At the PBE level, Pt2Cu3 (space group R-3m, no. 166) shows a density of states within about 0.2 eV of the Fermi level of 0.450 states/eV per atom.
According to AM05, the (11-20) surface of Ga5As4Sb (space group R3m) (6.2 Å film) has an ionization energy of 4.8 eV.